Computed values

## HgGa2SiSb4 (I-42m)
r²SCAN results
G: 30 GPa
Young's modulus E: 76 GPa

## TiVSiO6 (P42nm)
r²SCAN+U results
density: 4.42 g/cm3

## NiAsTe (P213)
r²SCAN results
density: 7.70 g/cm3
formation energy with respect to competing phases: 62 meV/atom
E_coh: 3.45 eV atom⁻¹
DOS at the Fermi level: 0.48 per eV per atom

## tetragonal Bi1 Hf1 Ir2 Sc1 Te1 (I-4, no. 82)
r²SCAN results
compression modulus: 139 GPa

## hexagonal Pt3 Ti5 (P6_3/mcm, no. 193), (0001) surface plane
GGA-PBEsol results
WF: 3.92 eV

## orthorhombic B4 Cr1 Nd1 (Cmmm, no. 65), (110) surface plane
r²SCAN results
surface energy γ: 2.52 J/m2

## MgMnS2 (P-4m2)
HSE results
calculated lowest direct bandgap: 4.07 eV

## orthorhombic Co3 O6 Y1 (Cmcm, no. 63)
r²SCAN results
density: 5.59 g/cm3
formation energy with respect to competing phases: 4 meV/atom
E_coh: 5.50 eV atom⁻¹